ScZrSnC (space group P6₃mc, hexagonal), (101̄0) surface, 11.6 Å thick | EV93 | work function φ 2.94 eV
Mg₄Rh₂PtAu (space group R3̄m, rhombohedral), (101̄0) surface, 6.4 Å thick | r2SCAN | work function φ 4.06 eV
BaAg₃Sb₂ (space group C2/m, monoclinic), (110) surface, 8.8 Å thick | PBEsol | work function φ 3.51 eV
Ba₂Pd₆CuP (space group R3̄m, rhombohedral), (101̄0) surface, 7.8 Å thick | PBEsol | work function φ 3.72 eV